First-principles data

When Cd3BeTe4 (space group I-42m) is calculated with r²SCAN+rVV10, the density is 5.73 g cm⁻³, the E_hull (compound itself excluded from the hull) is 15 meV atom⁻¹ and the cohesive energy is 2.72 eV atom⁻¹.
When quadruple perovskite SrCu3Fe4O12 (space group Im-3) is calculated with r²SCAN, the density is 5.97 g cm⁻³, the E_hull (compound itself excluded from the hull) is 11 meV atom⁻¹, the cohesive energy is 4.76 eV atom⁻¹ and the DOS at E_F is 0.14 per eV per atom.
We ran r²SCAN on the hafnium molybdenum silicide Hf2MoSi2 (space group P4/mbm) and found that its density is 10.20 g cm⁻³, its E_hull (compound itself excluded from the hull) is -26 meV atom⁻¹, its cohesive energy is 6.38 eV atom⁻¹ and its DOS at E_F is 0.27 per eV per atom.
We ran r²SCAN on ruthenium monoboride (space group P-6m2) and found that its density is 9.24 g cm⁻³, its E_hull (compound itself excluded from the hull) is -58 meV atom⁻¹, its cohesive energy is 6.60 eV atom⁻¹ and its DOS at E_F is 0.25 per eV per atom.
When L12 TiPt3 (space group Pm-3m) is calculated with r²SCAN, the density is 17.33 g cm⁻³, the E_hull (compound itself excluded from the hull) is 5 meV atom⁻¹ and the DOS at E_F is 0.24 per eV per atom.
When the rubidium thallium fluoride Rb3TlF6 (space group I4/mmm) is calculated with r²SCAN, the density is 4.21 g cm⁻³, the E_hull (compound itself excluded from the hull) is 103 meV atom⁻¹ and the cohesive energy is 3.51 eV atom⁻¹.
We ran r²SCAN on intermetallic VW3 (space group Fm-3m) and found that its density is 16.44 g cm⁻³, its E_hull (compound itself excluded from the hull) is -2 meV atom⁻¹, its cohesive energy is 7.24 eV atom⁻¹ and its DOS at E_F is 0.39 per eV per atom.
We ran r²SCAN+rVV10 on α-AgSbS2 (space group C2/c) and found that its density is 5.25 g cm⁻³, its E_hull (compound itself excluded from the hull) is -4 meV atom⁻¹ and its cohesive energy is 3.29 eV atom⁻¹. Measurements on it find a density of 5.25 g/cm³ (miargyrite, specific gravity of mineral).
When the scandium hafnium niobium silicide ScHf4NbSi4 (space group Pm) is calculated with r²SCAN, the density is 9.02 g cm⁻³, the E_hull (compound itself excluded from the hull) is 35 meV atom⁻¹, the cohesive energy is 6.27 eV atom⁻¹ and the DOS at E_F is 0.64 per eV per atom.
When the potassium lead fluoride K2PbF4 (space group Pbam) is calculated with r²SCAN, the density is 4.46 g cm⁻³, the E_hull (compound itself excluded from the hull) is 14 meV atom⁻¹ and the cohesive energy is 3.91 eV atom⁻¹.
When indium monotelluride-I is calculated with r²SCAN+rVV10, the density is 6.28 g cm⁻³, the E_hull (compound itself excluded from the hull) is 67 meV atom⁻¹, the cohesive energy is 2.95 eV atom⁻¹ and the DOS at E_F is 0.02 per eV per atom. When InTe (I4/mcm) is measured, the density is 6.29 g/cm³ (tetragonal).
When intermetallic LaNi3Rh2 (space group P6/mmm) is calculated with r²SCAN, the density is 9.33 g cm⁻³, the E_hull (compound itself excluded from the hull) is 109 meV atom⁻¹, the cohesive energy is 5.05 eV atom⁻¹ and the DOS at E_F is 0.82 per eV per atom.
When AlSiSe3 (space group P-31m) is calculated with r²SCAN+rVV10, the density is 4.25 g cm⁻³, the E_hull (compound itself excluded from the hull) is 1 meV atom⁻¹ and the cohesive energy is 4.06 eV atom⁻¹.
When τ-Ni21Sc2B6 is calculated with r²SCAN, the density is 8.04 g cm⁻³, the E_hull (compound itself excluded from the hull) is -12 meV atom⁻¹, the cohesive energy is 5.29 eV atom⁻¹ and the DOS at E_F is 0.51 per eV per atom.
We ran r²SCAN on intermetallic ErMnAl (space group Imma) and found that its density is 7.09 g cm⁻³, its E_hull (compound itself excluded from the hull) is -17 meV atom⁻¹ and its DOS at E_F is 0.77 per eV per atom.
We ran r²SCAN on the magnesium nickel oxide Mg2Ni9O13 (space group Cm) and found that its density is 5.97 g cm⁻³, its E_hull (compound itself excluded from the hull) is 74 meV atom⁻¹, its cohesive energy is 4.81 eV atom⁻¹ and its DOS at E_F is 0.17 per eV per atom.
We ran r²SCAN on chalcopyrite CaGeN2 and found that its density is 4.44 g cm⁻³, its E_hull (compound itself excluded from the hull) is 6 meV atom⁻¹ and its cohesive energy is 4.67 eV atom⁻¹.
We ran r²SCAN+rVV10 on silicon monoselenide (space group Cmc21) and found that its density is 3.64 g cm⁻³, its E_hull (compound itself excluded from the hull) is 47 meV atom⁻¹ and its cohesive energy is 4.09 eV atom⁻¹.
We ran r²SCAN+rVV10 on 2H-NbSe2 (space group P63/mmc) and found that its density is 6.12 g cm⁻³, its E_hull (compound itself excluded from the hull) is -47 meV atom⁻¹, its cohesive energy is 5.04 eV atom⁻¹ and its DOS at E_F is 0.28 per eV per atom. In the lab, it shows a density of 6.28 g/cm³.
When Cs4InI5 (space group P4) is calculated with r²SCAN+rVV10, the density is 4.69 g cm⁻³, the E_hull (compound itself excluded from the hull) is 18 meV atom⁻¹ and the cohesive energy is 2.83 eV atom⁻¹.
When the hafnium tantalum selenide HfTaSe4 (space group C2/m) is calculated with vdW-DF3-opt2, the density is 8.15 g cm⁻³, the E_hull (compound itself excluded from the hull) is 33 meV atom⁻¹ and the DOS at E_F is 0.34 per eV per atom.
When Si2Te (space group Cmcm) is calculated with r²SCAN+D4, the density is 3.91 g cm⁻³, the E_hull (compound itself excluded from the hull) is 56 meV atom⁻¹ and the DOS at E_F is 0.07 per eV per atom.
When spinel cadmium indate is calculated with r²SCAN, the density is 6.93 g cm⁻³, the E_hull (compound itself excluded from the hull) is -17 meV atom⁻¹ and the cohesive energy is 4.16 eV atom⁻¹. As measured, it has a density of 6.92 g/cm³ (spinel, powder).
We ran r²SCAN+U+rVV10 on the platinum vanadium oxide PtVO4 (space group I41md) and found that its density is 8.34 g cm⁻³ and its E_hull (compound itself excluded from the hull) is -24 meV atom⁻¹.